Calculated properties

Formula & System & Method & Remark & Result \\
\hline
amorphous InGaZnO4 with 6.9 OH per nm² & C atom (bonded to 2 H and C, and to Ga of the surface) of intact adsorbed C2H4, coverage 0.86 per nm² & PBEsol ΔSCF on r²SCAN+rVV10 geometries & its lab check passed, but had no case like this; one small patch, and a learned potential made the glass; the surface is metastable, as it has a lower form; a bond of the surface opens & core-level C 1s binding energy (from the vacuum level of the adsorbate-free surface, calibrated to one measured line) 288.74 eV \\
amorphous Si3N4 film surface with NH2 and NH site densities of 4.3 and 4.3 nm⁻², respectively & HfCl4 adsorbed on a full inhibitor layer of hexafluoroacetylacetone (enol) (bound by Hhfac + NH2* → C5HO2F6* + NH3; 1.7 per nm²), 10 Pa gas pressure, 1.16 nm² cell & transition-state theory on rev-vdW-DF2//r²SCAN+rVV10 & not checked against measurements; one patch of a glass that a learned potential made; the slab has a lower form; with estimated vibrations & log10 of the equilibrium fractional coverage by the intact molecule, ignoring reactions (250 °C) -9.4 \\
Ru(0001) with an adatom & reaction Ru(HCOO)2* + HCOOH(g) → Ru(HCOO)3* + 0.5 H2(g) at the added Ru atom (originally bonded to 3 Ru), 1.57 nm² cell & rev-vdW-DF2//r²SCAN+rVV10 & not checked against measurements; a state may be metastable; its electronic state is in doubt & reaction energy of the ligand's uptake -0.62 eV \\
SF4-adsorbed α-quartz SiO2 (0001) surface, 9.7 geminal silanol groups/nm² & molecularly adsorbed at 0.70 per nm² & r²SCAN+rVV10 & - & deformation energy of the surface 0.02 eV; deformation energy of the adsorbate 0.01 eV; interaction energy of the deformed adsorbate and surface -0.39 eV; nonlocal dispersion term of the adsorption energy -0.17 eV; zero-point energy change on adsorption 0.01 eV; highest harmonic wavenumber of the adsorbate 858 cm-1 \\
wurtzite AlN & C_{N}-Si_{Al}, q = 0 & DFT-r2SCAN & such values missed their lab check, which had only other elements & initial-state Al 2p binding-energy shift from the perfect crystal (mean over 2 atoms 2.4 Å from the defect's centre, the lower in value of 2 sorts there) -0.49 eV; initial-state Al 2p binding-energy shift from the perfect crystal (one atom 2.4 Å from the defect's centre, the higher in value of 2 sorts there) -0.43 eV; initial-state Al 2p binding-energy shift from the perfect crystal (one atom 2.9 Å from the defect's centre) 0.20 eV; initial-state Al 2p binding-energy shift from the perfect crystal (mean over 4 atoms 3.2 Å from the defect's centre) 0.18 eV; initial-state Al 2p binding-energy shift from the perfect crystal (mean over 2 atoms 3.6 Å from the defect's centre) 0.15 eV \\
V_O in a-Ga-Zn-O (Ga:Zn = 2:1) & 168-atom supercell, sample 8 & r²SCAN + transition-state theory & a learned potential made the glass; not checked against measurements; corrected for the glass's own relaxation & log10 of the defect's diffusivity in cm²/s (charge +2, at 100 °C) -21.5; log10 of the defect's diffusivity in cm²/s (charge +2, at 200 °C) -17.4; log10 of the defect's diffusivity in cm²/s (charge +2, at 300 °C) -14.8; log10 of the defect's diffusivity in cm²/s (charge +2, at 400 °C) -13.0 \\
SiO2 on Si(001) (model 3) & Si atom (bonded to 4 Si at 2.35 to 2.57 Å; 2.1 Å from the defect's centre; 7.7 Å into the Si from the interface) at a Si vacancy (charge -2; 8.8 Å into the Si from the interface) in a stack & HSE06 ΔSCF & atoms' shifts narrowly missed their lab check; one small model of the interface; the carrier is trapped on other atoms nearby; the frozen core made Si's shifts 12% too large in test molecules & core-level Si 2p binding-energy shift (relative to the mean line inside the Si without the defect) -0.90 eV \\
Si(100)-(2×1), with one H on each dimer atom & butylphosphonic acid adsorbed, 1.18 nm² cell & transition-state theory on ωB97M-V//r²SCAN+rVV10 & not checked against measurements & log10 of the rate constant of molecular desorption in s⁻¹ (150 °C) 10.2; log10 of the rate constant of molecular desorption in s⁻¹ (250 °C) 11.8; log10 of the rate constant of molecular desorption in s⁻¹ (350 °C) 12.9 \\
pristine RuAl (110) facet & surface Al atom (bonded to 6 Ru and 2 Al, and to Mo of the adsorbate; 0.3 Å below the adsorbate-free surface's top heavy atom) beside intact adsorbed MoCl5, adsorption density 1.00 nm⁻² & RPBE ΔSCF on r²SCAN+rVV10 geometries & its lab check passed, but had no case like this; at best metastable, as a reacted form is lower & core-level Al 2p3/2 binding-energy shift (relative to the substrate's own line) -0.18 eV \\
amorphous In-Zn oxide (In:Zn = 1:5) & nearest metal to an H on metal at an O vacancy holding one H (charge +1) & HSE06 ΔSCF on r²SCAN geometries & not checked against measurements; a learned potential made the glass; without the cell's charged background, about 0.2 eV higher per unit of positive charge; some sites include a lasting rearrangement of the glass & core-level Zn 2p binding-energy shift (relative to its element's mean in the defect-free film, mean over 5 sites where that is Zn) 0.31 eV; core-level Zn 2p binding-energy shift (relative to its element's mean in the defect-free film, lowest of 5 sites where that is Zn) 0.03 eV; core-level Zn 2p binding-energy shift (relative to its element's mean in the defect-free film, highest of 5 sites where that is Zn) 0.53 eV \\
amorphous 4:2:3 indium-gallium-zinc oxide & Zn atom (bonded to 4 O at 1.89 to 2.03 Å), defect-free, melt-quenched sample 6 & HSE06 on r²SCAN geometries & such values missed their lab check; a learned potential made the glass & quadrupole coupling C_Q of ⁶⁷Zn 25.2 MHz \\
sapphire (Al2O3) & interstitial Ga diffusion, path: the lowest for long-range travel, charge +3 & DFT-HSE06 & a rival form or path lies close; not checked against measurements & migration volume (positive if pressure raises the barrier) 6.8 Å³; slope of the migration barrier with tensile biaxial strain in the (001) plane 59 meV/%; slope of the migration barrier with tensile strain under uniaxial stress along [100] (minimum over orientations) -15 meV/%; slope of the migration barrier with tensile strain under uniaxial stress along [100] (maximum over orientations) 62 meV/% \\